Simulation summary

* Ta2PtSe6 (No. 12), atomically thin sheet, 2 layers thick: HSE06+D3(BJ) near-Fermi-level density of states (DOS, window half-width ≈ 0.2 eV) 0.140 states/eV per atom
* PdPtGe (P4/nmm), (100) surface, 3.8 Å film: HSE06 (remark: doubtful: it includes the strain energy of another functional's geometry) specific surface energy 1.32 J/m2
* Nb4Ru5Zn (P4/mmm): MACE-MPA-0 (machine-learned potential) mean atomic volume 15.7 Å³ per atom
* ZrPdSi (Pnma), V substituting for Zr, 1 in 8: r²SCAN energy of substitution 1.81 eV
* MoWSSe3 (No. 11): TM harmonic average of the effective mass of holes over crystal directions 0.950 m₀
* AlYGe (No. 139), neutral Ge on the Al site (GeAl), supercell of 30 atoms: mTASK near-Fermi-level density of states (DOS, window half-width ≈ 0.4 eV) 0.324 states/eV per atom
* AuNb2Ta3 (No. 123): PBEsol (remark: without LO-TO splitting) maximum zone-center phonon frequency (no LO-TO splitting) 222 cm⁻¹
* Cu2CrSe4, Bi substituting for Cu in a sheet, 1 in 8: LDA total spin moment m_s of the cell 2 μB, max. atomic spin moment m_s 0.913 μB
* Sc2GaAlN4 (C2/m), (010) surface, 4.6 Å film: HISS (remark: doubtful: it includes the strain energy of another functional's geometry) specific surface energy 3.05 J/m2
* ZrBr2Cl (No. 38), neutral vacant Br site (VBr) (site 2 of 3), 32-atom supercell, referenced to the pure elements: WC (remark: doubtful: it includes the strain energy of another functional's geometry) formation energy 3.72 eV
* Sc5Si3 (I4/mcm), (101) surface, 7.1 Å film: r²SCAN average nearest-neighbor distance ⟨d_NN⟩ 2.702 Å, slab thickness between the outermost nuclei 5.897 Å, minimum atomic pair distance r_min 2.629 Å
* AlMo4W2Ti (No. 166), neutral vacant Ti site (VTi), supercell of 32 atoms: r2SCAN+rVV10+SOC near-Fermi-level density of states (DOS, window half-width ≈ 0.4 eV) 0.805 states/eV per atom
* HfPdZn4 (P6/mmm): optPBE-vdW near-Fermi-level density of states (DOS, window half-width ≈ 0.4 eV) 0.354 states/eV per atom
* Sr3Cu2O5 (Immm): HSE06 near-Fermi-level density of states (DOS, window half-width ≈ 0.4 eV) 0.151 states/eV per atom
* rhombohedral NbKO3, Ga-for-Nb substitution (GaNb), 1 in every 9 substituted: r2SCAN+rVV10 energy of substitution 7.71 eV
* WC-type NbN, Y-for-Nb substitution (YNb), 1 in every 18 substituted: r²SCAN a 2.972 Å, unit-cell parameter c 2.881 Å, mean dopant–neighbour distance over the 6 closest atoms 2.334 Å, volumetric strain based on volume per atom 1.467 %